Computed values

Within transition-state theory on r²SCAN+rVV10, the reaction Si-O + HBr → Si-Br + H-O of one molecule with one Si-O bond in organosilicate glass (SiCOH) with CH3/Si = 2/3 (Si$_{27}$C$_{18}$O$_{45}$H$_{54}$ model) (for one representative 1.61 Å Si–O bond, attacked Si coordinated by 4 O, leaving O by 2 Si, Si–O–Si angle 145°) (remark: not checked against measurements; the glass is a bond-switching model; may be several orders of magnitude too high; rough, as the saddle's unstable mode wasn't resolved; no tunnelling or back reaction) is found to have a base-10 logarithm of the unimolecular rate constant in s⁻¹ for reaction of the pre-reactive complex at 25 °C of -18.2 and a reaction rate per bond at 25 °C in equilibrium with a gas reservoir at 1 bar (log10 of the value in s⁻¹) of -18.8.
one Ni atom filling a monovacancy 3.7 Å beneath the Cu(110) surface was studied in rev-vdW-DF2 (remark: this method missed its lab check on pure metals), where its E$_{sub}$ (Ni replacing Cu, vs. solid Cu and FM solid Ni) equals -0.05 eV.
Within transition-state theory on optB88-vdW//r²SCAN+rVV10, the reaction MoCl5 → MoCl4* + Cl* at a full inhibitor layer of aniline (bound by aniline + OH* → C6H6N* + H2O; 2.7 per nm²) on a-MoO$_{3}$ with 4.1 OH/nm² (Mo native oxide model) (surface cell area 1.46 nm², p = 10 Pa) (remark: not checked against measurements; a structure isn't fully relaxed; from a constrained structure, not a true saddle; one patch of a glass that a learned potential made; with estimated vibrations) is found to have a log10 of the forward rate constant from the adsorbed state (s⁻¹) at 400 °C of 10.3.
the gas-phase reaction Sr(tfac)2 → Sr(tfac) + tfac (tfac: trifluoroacetylacetonato) was studied in PBE0-D3(BJ) (remark: not checked against measurements), where its bond dissociation enthalpy, ΔH_298 equals 499.4 kJ/mol and its ΔS(298 K, 1 bar) for the reaction equals 198 J/(mol K).
Within ωB97M-V/C-PCM//B3LYP-D4, OH⁻-induced splitting of Si(OH)$_{3}$-NHCH$_{3}$ (SiCN model cluster) at its Si–N bond under aqueous conditions (3 additional explicit water molecules, 1 M etchant, associative mechanism) (remark: this method missed its lab check; the change with temperature is unreliable; ωB97M-V's Si-N barriers are far below those from measured etch rates) is found to have a common logarithm of the transition-state theory (TST) rate per bond per second in 1 molar etchant at 80 °C of 4.9.
subsurface H interstitial in Ru(0001) (H coverage 10.5 atoms/nm² (6 per cell), most weakly bound atom at its most stable subsurface site within 2.15 Å of the surface, the rest staying adsorbed) was studied in RPBE on rescaled rev-vdW-DF2 geometries (remark: the same calculation in rev-vdW-DF2 missed its lab check on pure metals; reference state: metastable, as a structure with another adatom moved lies lower), where its E$_{rel}$ with respect to H_ads equals 0.82 eV.
Within r2SCAN, a Zn atom (bonded to 4 O; 2.45 Å from the defect) at interstitial H (charge -1; as H on metal; nearest metals In at 1.7 Å, In at 2.1 Å, Zn at 2.5 Å, In at 3.2 Å and In at 3.4 Å) in amorphous In-Ga-Zn oxide (In:Ga:Zn = 2:1:1) (remark: not checked against measurements; a learned potential made the glass; usually not the lowest form at this charge; includes a lasting rearrangement of the glass; without the cell's charged background, about 0.2 eV higher per unit of positive charge; with the core hole its sign may differ) is found to have a Zn 1s BE shift (initial state only) vs. mean Zn BE of the defect-free film of -0.53 eV and a defect-induced initial-state shift in the Zn 1s binding energy of the same atom of -0.04 eV.
Within r²SCAN-D4//ωB97X-D3(BJ), the gas-phase dissociative electron attachment e⁻ + PH2Ph → PHPh + H⁻ (remark: not checked against measurements) is found to have a minimum energy thermochemically required for the reaction at 0 K of 2.39 eV.
nickeline (NiAs) (single-crystalline, (11$\bar{2}$0) top surface, in-plane current with I ⟂ [0001], specularity parameter p = 0 at all surfaces) was studied in r²SCAN + a Boltzmann size-effect model (remark: not checked against measurements; its bulk resistivity comes from a calculation that missed its lab check; the lattice has imaginary phonons at 295 K in one or more functionals), where its thin-film resistivity at 295 K and 5 nm thickness equals 24.8 micro-ohm cm, its thin-film resistivity at 295 K and 10 nm thickness equals 19.7 micro-ohm cm and its thin-film resistivity at 295 K and 20 nm thickness equals 17.3 micro-ohm cm.
Within LAK on r²SCAN geometries, an O atom (neighbours Zn at 2.00 Å (which has 4 O), Zn at 2.04 Å (4 O), In at 2.14 Å (5 O), In at 2.20 Å (4 O); 3.53 Å from the defect) at an O vacancy holding one H (charge 0; as H on metal; the missing O was bonded to 3 In and 1 Zn; nearest metals In at 1.8 Å, Zn at 2.2 Å, In at 2.5 Å, In at 2.7 Å and In at 2.8 Å) in amorphous InGaZnO4 of low density (5.53 g/cm³) (remark: a learned potential made the glass; it may ionize in a larger cell; this form is never the stable one in HSE06) is found to have a s contribution to the local spin moment in the PAW sphere of 0.009 electrons and an on-site p spin magnetisation within the PAW radius of 0.074 electrons.
C14 Os$_{2}$Zr (crystal structure from r2SCAN) was studied in r²SCAN + Boltzmann transport with a constant mean free path (remark: this method missed its lab check; the bands' parts of the mean Hall coefficient nearly cancel, so unequal scattering could change even its sign), where its ordinary low-field Hall coefficient R$_{H}$ for B ∥ a at 295 K (negative for electrons) equals 0.023 ×10⁻¹⁰ m³/C, its ordinary part of the weak-field Hall coefficient at 295 K for H//c (R$_{H}$ < 0 if electron-like) equals -4.71 ×10⁻¹⁰ m³/C and its direction-averaged initial slope dρ_H/dB of the ordinary Hall resistivity at 295 K (negative if electron-like) equals -1.55 ×10⁻¹⁰ m³/C.
Within PBEsol on rescaled r²SCAN geometries, interstitial C paired with interstitial O in Al$_{2}$Cu (I4/mcm) (θ phase, 96-site supercell, C–O distance 4.61 Å, no common host neighbours, C coordinated by 4 Al and O by 4 Al) (remark: not checked against measurements) is found to have a binding energy (positive for attraction) of -0.027 eV.
Within HISS, a Si dangling bond (backed by two C and one N) with added H near the interface of nitrided SiO2 on 4H-SiC(11-20) (distance 0.7 Å from interface 1 into 4H-SiC) (remark: one site in one model; a lower structure may be missing; the same calculation in HSE06 missed its lab check) is found to have a ΔE$_{r}$ for passivation at E$_{F}$ = (E$_{c}$ + E$_{v}$)/2 of 4H-SiC (atoms exchanged with H$_{2}$ molecules, negative = exothermic) of -1.76 eV.
Within ωB97M-V/SMD//B3LYP-D4 with no outer waters, the water-solvated [VO(H$_{3}$SiO$_{4}$)(OH)$_{2}$] complex (tetrahedral, singlet, ligand bound by 1 O, protonated at O ×3; ligand, in any protonation state: silicate) is found to have a Wiberg bond index between V and the ligand O atom of 0.84, a Wiberg bond order between V and the oxo ligand of 2.01 and a Wiberg index W_V–OH of 0.97.
dissociative electron ionisation of an isolated TiCl$_{2}$Br molecule into TiClBr⁺, atomic chlorine and 2 outgoing electrons was studied in r²SCAN-D4//ωB97X-D3(BJ) (remark: not checked against measurements), where its minimum energy thermochemically required for the reaction at 0 K equals 12.54 eV.
A N interstitial defect next to a N interstitial defect in m-HfO$_{2}$ (charge +1, spin 1/2, about C1 symmetry, nucleus: O with 1 N at 1.44 Å and 3 Hf at 2.13 to 2.33 Å, 2.17 Å from the atom with the most spin) was studied in HSE06 (remark: this charge is never the stable one), where its Fermi contact hyperfine coupling a$_{iso}$ of ¹⁷O equals -11.9 MHz, its electron–nuclear dipolar coupling constant T for ¹⁷O (A∥ = A$_{iso}$ + 2T) equals -19.8 MHz, its ¹⁷O quadrupole coupling constant equals -12.4 MHz, its η$_{Q}$ equals 0.15, its spin-up minus spin-down electron count in the atom's Voronoi cell equals 0.094 electrons and its atomic s spin population ρ$_{s}$ (PAW sphere) equals 0.002 electrons.